Within r2SCAN+rVV10, the band of the twist of NH2 bonded to Al and N (mixed with the rock of NH2 bonded to Al and N; one mode per cell) at the reacting site after the step N2H4(g) → N2H3* + H* (at two bonded surface atoms (bare Al and bare N)) on clean AlN(10-10) (A$_{cell}$ = 1.2 nm²) (remark: not checked against measurements; the product may have lower forms) is found to have a surface-normal component of the infrared intensity per cell of 0.0 km/mol.
Within r2SCAN+rVV10, the band of the umbrella of CH3 bonded to O (2 modes per cell) at the reacting site after the step O-H* + SiPh(OMe)3 → O-SiPh(OMe)2* + MeOH on α-cristobalite SiO2(101) with 4.9 single silanols per nm² (1.6 nm² cell) (remark: not checked against measurements; the product may have lower forms) is found to have a surface-normal component of the infrared intensity per cell of 0.5 km/mol.